We ran r2SCAN-D4//ωB97X-D3(BJ) on the process Nb(O)H3(g) + e⁻ → NbH3(g) + O⁺(g) + 2e⁻ (remark: not checked against measurements; a structure keeps a stray imaginary mode) and found that its thermochemical reaction threshold ΔE(0 K) is 21.73 eV.
When dissociation of adsorbed C2H2 into 2 adsorbed CH on Ni(111) is calculated with rev-vdW-DF2, the d_TS(C–C) of the breaking bond is 1.90 angstrom, the magnitude of the imaginary frequency at the transition state in the rigid-slab approximation is 460 1/cm, the total net Bader charge of the adsorbed species in the TS geometry is -0.70 e and the ZPE correction to the forward barrier is -0.06 eV.
When Ru_In in bixbyite diindium trioxide (charge +2, spin 3/2, on the In site with 6 O at a mean 2.18 Å, about S6 symmetry, nucleus: Ru with 6 O at 1.96 to 1.97 Å, part of the defect and with the most spin) is calculated with PBEsol on HSE06 geometries, the net spin within the atom's Voronoi cell is 1.883 electrons.
We ran r²SCAN on a Zn atom (bonded to 4 O; 3.52 Å from the defect) at an O vacancy holding one H (charge +1; as H on metal; the missing O was bonded to 1 In and 3 Zn; nearest metals Zn at 1.9 Å, Zn at 2.3 Å, In at 2.6 Å, Zn at 2.9 Å and Ga at 3.2 Å) in amorphous InGaZnO4 (cooled at 270 K/ps) (remark: not checked against measurements; a learned potential made the glass; includes a lasting rearrangement of the glass; without the cell's charged background, about 0.2 eV higher per unit of positive charge; with the core hole its sign may differ) and found that its initial-state Zn 1s core-level shift (CLS) from the mean Zn binding energy in the defect-free film is -0.42 eV and its initial-state contribution to the Zn 1s binding energy shift, referenced to the same atom with no defect present is -0.16 eV.
When B_Si–Cr_i in elemental silicon-I (charge 0, spin 5/2, about C3v symmetry, nucleus: Si with 4 Si at 2.36 to 2.41 Å and 1 Cr at 2.79 Å, 2.79 Å from the atom with the most spin, mean of 3 alike) is calculated with PBEsol on HSE06 geometries, the net spin within the atom's Voronoi cell is 0.072 electrons.
We ran LDA on PBEsol geometries on randomly placed Cl atoms on N sites in Mo2N (I41/amd) (12.0 per 100 lattice sites, or 36% of the N sites) (remark: the perfect host distorts too; even the perfect host changes shape in PBEsol, so it may not keep this structure; the lattice partly rebuilt itself on relaxing; a cell changed shape, which a film might not allow; not fully relaxed) and found that its electronic density of states at the Fermi energy, N(E_F) is 0.62 states/(eV atom).
When the aqueous equilibrium [NbO(O2)2(H2O)2]⁻ + H2O2 ⇌ [Nb(O2)3(H2O)]⁻ + 2 H2O (ligand, in any protonation state: peroxide) is calculated with r2SCAN-D4/SMD//B3LYP-D4 with no outer waters (remark: not checked against measurements, and ωB97M-V/SMD's mean absolute error on binding constants is 8.1 log units), the log K at 25 °C is 6.0.
When the reaction ZrCl4 → ZrCl3* + Cl* at a full inhibitor layer of (dimethylamino)trimethylsilane (bound by SiMe3(NMe2) → SiC5H14N* + ½ H2; 2.0 per nm²) on bare W(110) (1.48 nm² cell, gas at 10 Pa) is calculated with transition-state theory on r2SCAN+rVV10 (remark: not checked against measurements; a higher saddle may lie on the way; an unconfirmed saddle; the inhibitors move aside, over an unknown barrier; the product can fall back, so it assumes a further step that takes 1 s; with estimated vibrations), the log10 of the net rate per site in s⁻¹ at 150 °C, ignoring competing reactions is 4.2, the log10 of the net rate per site in s⁻¹ at 250 °C, ignoring competing reactions is 4.0 and the log10 of the net rate per site in s⁻¹ at 350 °C, ignoring competing reactions is 3.4.